## C14H26N4O8S (P1)
r²SCAN+rVV10 shifted to the HSE06 gap results
lowest photon energy with direct absorption coefficient α_dir ≥ 1 μm⁻¹: 6.33 eV
calculated absorption onset relative to the band gap: 0.09 eV
lowest photon energy with direct absorption coefficient α_dir ≥ 10 μm⁻¹: 6.88 eV
absorption coefficient at 589 nm from direct transitions: 0.00 per μm
ideal solar cell efficiency η (thickness L = 0.5 μm, direct absorption): 0.0 %

## C22H18F4I2N2S2 (P-1)
r²SCAN+rVV10 shifted to the HSE06 gap results
lowest photon energy with direct absorption coefficient α_dir ≥ 1 μm⁻¹: 3.60 eV
calculated absorption onset relative to the band gap: 0.08 eV
lowest photon energy with direct absorption coefficient α_dir ≥ 10 μm⁻¹: 4.34 eV
absorption coefficient at 589 nm from direct transitions: 0.00 per μm
ideal solar cell efficiency η (thickness L = 0.5 μm, direct absorption): 0.9 %

## KNaB2Cl8 (R-3)
r²SCAN+rVV10 shifted to the HSE06 gap results
lowest photon energy with direct absorption coefficient α_dir ≥ 1 μm⁻¹: 7.60 eV
calculated absorption onset relative to the band gap: 0.10 eV
lowest photon energy with direct absorption coefficient α_dir ≥ 10 μm⁻¹: 7.85 eV
absorption coefficient at 589 nm from direct transitions: 0.00 per μm
ideal solar cell efficiency η (thickness L = 0.5 μm, direct absorption): 0.0 %

## Cs2TiBr4Cl2 (C2/m)
r²SCAN+rVV10 shifted to the HSE06 gap results
lowest photon energy with direct absorption coefficient α_dir ≥ 1 μm⁻¹: 2.94 eV
calculated absorption onset relative to the band gap: 0.19 eV
lowest photon energy with direct absorption coefficient α_dir ≥ 10 μm⁻¹: 3.02 eV
absorption coefficient at 589 nm from direct transitions: 0.00 per μm
ideal solar cell efficiency η (thickness L = 0.5 μm, direct absorption): 5.6 %

## BaGa2PaBr8 (P2/m)
r²SCAN+rVV10 shifted to the HSE06 gap results
lowest photon energy with direct absorption coefficient α_dir ≥ 1 μm⁻¹: 4.35 eV
calculated absorption onset relative to the band gap: 1.15 eV
lowest photon energy with direct absorption coefficient α_dir ≥ 10 μm⁻¹: 5.57 eV
absorption coefficient at 589 nm from direct transitions: 0.00 per μm
ideal solar cell efficiency η (thickness L = 0.5 μm, direct absorption): 0.2 %

## RaLa2Cr2O7 (I4/mmm)
r²SCAN+U shifted to the HSE06 gap results
lowest photon energy with direct absorption coefficient α_dir ≥ 1 μm⁻¹: 4.16 eV
calculated absorption onset relative to the band gap: 0.28 eV
lowest photon energy with direct absorption coefficient α_dir ≥ 10 μm⁻¹: 4.83 eV
absorption coefficient at 589 nm from direct transitions: 0.00 per μm
ideal solar cell efficiency η (thickness L = 0.5 μm, direct absorption): 0.0 %

## YScTeO6 (P-31c)
r²SCAN shifted to the HSE06 gap results
lowest photon energy with direct absorption coefficient α_dir ≥ 1 μm⁻¹: 5.52 eV
calculated absorption onset relative to the band gap: 0.17 eV
lowest photon energy with direct absorption coefficient α_dir ≥ 10 μm⁻¹: 5.88 eV
absorption coefficient at 589 nm from direct transitions: 0.00 per μm
ideal solar cell efficiency η (thickness L = 0.5 μm, direct absorption): 0.0 %

## Al2TeO6 (Pnnm)
r²SCAN shifted to the HSE06 gap results
lowest photon energy with direct absorption coefficient α_dir ≥ 1 μm⁻¹: 5.52 eV
calculated absorption onset relative to the band gap: 0.50 eV
lowest photon energy with direct absorption coefficient α_dir ≥ 10 μm⁻¹: 6.14 eV
absorption coefficient at 589 nm from direct transitions: 0.00 per μm
ideal solar cell efficiency η (thickness L = 0.5 μm, direct absorption): 0.0 %

## Tl3VO4 (Imm2)
r²SCAN shifted to the HSE06 gap results
lowest photon energy with direct absorption coefficient α_dir ≥ 1 μm⁻¹: 3.58 eV
calculated absorption onset relative to the band gap: 0.21 eV
lowest photon energy with direct absorption coefficient α_dir ≥ 10 μm⁻¹: 3.79 eV
absorption coefficient at 589 nm from direct transitions: 0.00 per μm
ideal solar cell efficiency η (thickness L = 0.5 μm, direct absorption): 0.9 %

## melilite-type Ba2MnSi2O7
r²SCAN+U shifted to the HSE06 gap results
lowest photon energy with direct absorption coefficient α_dir ≥ 1 μm⁻¹: 5.86 eV
calculated absorption onset relative to the band gap: 1.45 eV
lowest photon energy with direct absorption coefficient α_dir ≥ 10 μm⁻¹: 6.97 eV
absorption coefficient at 589 nm from direct transitions: 0.00 per μm
ideal solar cell efficiency η (thickness L = 0.5 μm, direct absorption): 0.0 %

## Fr2SrTa2O7 (I4/mmm)
r²SCAN shifted to the HSE06 gap results
lowest photon energy with direct absorption coefficient α_dir ≥ 1 μm⁻¹: 4.69 eV
calculated absorption onset relative to the band gap: 1.13 eV
lowest photon energy with direct absorption coefficient α_dir ≥ 10 μm⁻¹: 5.29 eV
absorption coefficient at 589 nm from direct transitions: 0.00 per μm
ideal solar cell efficiency η (thickness L = 0.5 μm, direct absorption): 0.0 %

## NaPaCl5 (C2/c)
r²SCAN+rVV10 shifted to the HSE06 gap results
lowest photon energy with direct absorption coefficient α_dir ≥ 1 μm⁻¹: 4.70 eV
calculated absorption onset relative to the band gap: 1.39 eV
lowest photon energy with direct absorption coefficient α_dir ≥ 10 μm⁻¹: 6.65 eV
absorption coefficient at 589 nm from direct transitions: 0.00 per μm
ideal solar cell efficiency η (thickness L = 0.5 μm, direct absorption): 0.2 %

## Ac3Al2VO9 (P-3m1)
r²SCAN+U shifted to the HSE06 gap results
lowest photon energy with direct absorption coefficient α_dir ≥ 1 μm⁻¹: 3.08 eV
calculated absorption onset relative to the band gap: 0.19 eV
lowest photon energy with direct absorption coefficient α_dir ≥ 10 μm⁻¹: 6.30 eV
absorption coefficient at 589 nm from direct transitions: 0.00 per μm
ideal solar cell efficiency η (thickness L = 0.5 μm, direct absorption): 1.4 %

## Rb2K3InI6 (C2/m)
r²SCAN+rVV10 shifted to the HSE06 gap results
lowest photon energy with direct absorption coefficient α_dir ≥ 1 μm⁻¹: 3.79 eV
calculated absorption onset relative to the band gap: 0.03 eV
lowest photon energy with direct absorption coefficient α_dir ≥ 10 μm⁻¹: 4.23 eV
absorption coefficient at 589 nm from direct transitions: 0.00 per μm
ideal solar cell efficiency η (thickness L = 0.5 μm, direct absorption): 0.3 %

## SrPb2HgF8 (Pmmm)
r²SCAN shifted to the HSE06 gap results
lowest photon energy with direct absorption coefficient α_dir ≥ 1 μm⁻¹: 4.40 eV
calculated absorption onset relative to the band gap: 0.44 eV
lowest photon energy with direct absorption coefficient α_dir ≥ 10 μm⁻¹: 4.70 eV
absorption coefficient at 589 nm from direct transitions: 0.00 per μm
ideal solar cell efficiency η (thickness L = 0.5 μm, direct absorption): 0.0 %

## LiCu2F5 (Cmcm)
r²SCAN shifted to the HSE06 gap results
lowest photon energy with direct absorption coefficient α_dir ≥ 1 μm⁻¹: 4.76 eV
calculated absorption onset relative to the band gap: 0.06 eV
lowest photon energy with direct absorption coefficient α_dir ≥ 10 μm⁻¹: 5.37 eV
absorption coefficient at 589 nm from direct transitions: 0.00 per μm
ideal solar cell efficiency η (thickness L = 0.5 μm, direct absorption): 0.0 %